Simulation summary

LDA predicts that a (110) film of AlGd (ca. 8 Å thick, outermost aluminum exchanged for indium) has a magnetic moment of 3.7 μB per atom.
r2SCAN+rVV10 gives neutral Y_Ba (site 1 of 2) in Ba3MoO9Y2 (P-3m1) (supercell size: 30 atoms, reference: pure elements) a formation energy of 1.9 eV.
HSE predicts that the (10-10) facet of AlNiSc (P-62m) (5.9 Å thin film) has a density of states within about 0.2 eV of the Fermi level of 0.568 states/eV per atom.
vdW-DF2 predicts that neutral V_Ga (site 5 of 6) in As5Ga6InP2 (Imm2) (supercell size: 28 atoms, reference: pure elements) (remark: doubtful: it includes the strain energy of another functional's geometry) has a formation energy of 2.7 eV.